amorphous Ga2O3, O atom (bonded to 3 Ga; 3.22 Å from the defect) at an O vacancy (charge +2; the missing O was bonded to 4 Ga; nearest metals Ga at 2.1 Å, Ga at 2.2 Å, Ga at 2.3 Å, Ga at 2.5 Å and Ga at 3.4 Å); r²SCAN (remark: not checked against measurements; a learned potential made the glass; without the cell's charged background, about 0.2 eV higher per unit of positive charge; with the core hole its sign may differ); O 1s BE shift (initial state only) vs. mean O BE of the defect-free film: 0.67 eV; initial-state O 1s core-level shift (CLS) from the same atom's binding energy in the pristine structure: 0.30 eV
α-cristobalite SiO2(101) with 4.9 single silanols per nm², Br atom (bonded to In; accepting an H bond from O; one of 3 alike) of intact adsorbed InBr3, coverage 0.61 per nm²; r2SCAN ΔSCF on r2SCAN+rVV10 geometries (remark: not checked against measurements); chemical shift ΔE_b of the bromine 3d5/2 binding energy relative to bromine bonded to indium in InBr3 vapour: -0.93 eV; Br 3d5/2 binding-energy shift excluding final-state relaxation, relative to Br bound to In in gaseous InBr3: -0.39 eV; final-state contribution to the Br 3d5/2 core-level shift relative to Br bonded to In in gas-phase InBr3: -0.54 eV
amorphous In2O3, O atom (bonded to 4 In; 3.99 Å from the defect) (the lower in shift of 2 such) at interstitial H (charge -1; as a hydroxyl; nearest metals In at 2.4 Å, In at 2.5 Å, In at 2.7 Å, In at 2.9 Å and In at 2.9 Å); r²SCAN (remark: not checked against measurements; a learned potential made the glass; it may ionize in a larger cell; metals trap two of the electrons, and in HSE06 such forms are almost never as stable as charge +1; includes a lasting rearrangement of the glass; without the cell's charged background, about 0.2 eV higher per unit of positive charge; with the core hole its sign may differ); O 1s BE shift (initial state only) vs. mean O BE of the defect-free film: 0.24 eV; initial-state O 1s core-level shift (CLS) from the same atom's binding energy in the pristine structure: -0.01 eV
wurtzite AlN, nitrogen-site sulfur complexed with aluminum-site gallium (SN–GaAl), net charge -1 e; r²SCAN; ⟨q_Bader⟩ over 2 N atoms at 4.1 Å from the defect centre: -2.42 e; QTAIM charge of a single N atom 4.2 Å away from the defect centre: -2.42 e